Calculated properties

an N dangling bond (backed by two Si) with added F near the interface of Si3N4 on the polar faces of Al0.25Ga0.75N, 1.8 Å into the amorphous Si3N4 from interface 2, the N face, (000-1), of Al0.25Ga0.75N against Si3N4 | TASK (remark: one site in one model; a lower structure may be missing; the passivant doesn't stay bonded at the defect; the defect moves or rebonds away from this site; a nearby site is lower; a lower state of another sort isn't counted; the same calculation in HSE06 missed its lab check) | (0/-2) charge transition level above the VBM of Al0.25Ga0.75N 1.24 eV
Si on Ga's site with added H near the interface of Al2O3 on Al0.25Ga0.75N(0001), 3.4 Å deep in Al0.25Ga0.75N, interface 1, Ga-face (0001) Al0.25Ga0.75N/Al2O3 | r²SCAN (remark: one site in one model; a metastable level in HSE06; the passivant doesn't stay bonded at the defect; the same calculation in HSE06 missed its lab check) | (+2/+1) charge transition level above the VBM of Al0.25Ga0.75N 2.34 eV | (+1/0) charge transition level above the VBM of Al0.25Ga0.75N 1.72 eV
Ga replacing Si near the interface of SiO2 on the polar Al0.25Ga0.75N surfaces, 2.3 Å inside a-SiO2, from interface 1, the metal face (0001) of Al0.25Ga0.75N against SiO2, at a 4-fold O-coordinated site | r²SCAN (remark: one site in one model; one charge is only metastable; includes a wider rearrangement of the stack; involves a charge at which the stack's own anions bond to each other; not converged with the cell's size; the same calculation in HSE06 missed its lab check) | (+1/0) charge transition level above the VBM of Al0.25Ga0.75N -0.11 eV